Computed values

With DFT-r2SCAN, we obtain for Cr4Mg [I4/m] (on the lattice of Cr4Al) a bulk modulus of 232 GPa.

Calculations on Sr₃WO₆ (tristrontium tungstate) [C2/m, #12] (+2% biaxial strain in the (010) plane) with DFT-r2SCAN yield a volume of 15.3 Å³/atom.

With PET-MAD-S 1.6+D3(BJ) (machine-learned potential), we obtain for Ga₂TeS [R3m, #160] (-3% uniaxial strain along [1-100]) a volume of 25.2 Å³/atom.

With MACE-MPA-0 (machine-learned potential), we obtain for LaCo [P63/mmc] (+1% biaxial strain in the (0001) plane) a volume of 22.7 Å³/atom.

Calculations on HfZrSiO₆ [I4mm, #107] with DFT-r2SCAN yield a formation energy of -2.95 eV/atom.

With WC, we obtain for PdAgCuO₄ (palladium silver copper oxide) [Imma, #74] (remark: doubtful: it includes the strain energy of another functional's geometry) a formation energy of -0.43 eV/atom.

With DFT-r2SCAN, we obtain for Pb2CGe [R3m] (-1.5% uniaxial strain along [0001]) a volume of 25.0 Å³/atom.

Calculations on the Cr-Mo compound Cr₂Mo₅ [C2/m, #12] with DFT-HSE06 yield a bulk modulus of 284 GPa.